Formula & Symmetry & System & Theory & Remark & Formation energy with Fermi level in mid gap [eV] \\
\hline
α-PbO2-type GeO2 & Pbcn & O vacancy, in the growth that favours it most & r²SCAN with HSE06 band edges & further charges may be stable & 0.62 \\
Ca3 O7 Ti2 & Cmc2₁ & native O interstitial (Oᵢ), at the chemical potential limit most favorable to the defect & r²SCAN with HSE06 band edges & - & 1.73 \\
Al1 Cu1 Se4 Zn2 & I4̄2m & Zn-on-Cu antisite defect (Zn_Cu), at the chemical potential limit most favorable to the defect & r²SCAN with HSE06 band edges & - & 0.45 \\
ordered Mg₀.₂₅Cd₀.₇₅O & P4̄3m & Tm substituting for Cd (Tm_Cd), at the chemical potential limit most favorable to the defect & r²SCAN with HSE06 band edges & - & -0.98 \\
As4 Cd1 Ga4 Se1 & R3m & Si substituting for Ga (Si_Ga), 3a site at x = 0, y = 0, z = 0.4, growth conditions giving the lowest defect formation energy & r²SCAN with HSE06 band edges & - & 0.01 \\
ordered Mg₀.₅Zn₀.₅O & Pmc2₁ & vacant Zn site (Va_Zn), at the chemical potential limit most favorable to the defect & r²SCAN with HSE06 band edges & further charges may be stable & 3.88 \\
Ga1 In1 S3 & Cmc2₁ & vacant In site (Va_In), at the chemical potential limit most favorable to the defect & r²SCAN+rVV10 with HSE06 band edges & further charges may be stable & 2.28 \\
Au3 K3 Sb2 & R3̄m & K-on-Au antisite defect (K_Au), at the chemical potential limit most favorable to the defect & r²SCAN+rVV10 with HSE06 band edges & - & 1.39 \\